Simulation summary

formula, case, method, remark, result
SiH3 adsorbed on Mo(110) precovered with 2.9 (CH3)3CN per nm², 1.75 nm² cell, rev-vdW-DF2, an adsorbed state may be short-lived, shortest bond from adsorbate Si to surface Mo 2.50 Å; shortest bond from adsorbate H to surface Mo 1.83 Å; longest Si-H bond length within the adsorbate 1.77 Å
SiOH adsorbed on the Si-terminated (101̄1) surface of hexagonal MoSi₂, -, rev-vdW-DF2, -, shortest bond from adsorbate Si to surface Mo 2.48 Å; shortest bond from adsorbate Si to surface Si 2.58 Å; O-H bond length within the adsorbate 0.97 Å; O-Si bond length within the adsorbate 1.65 Å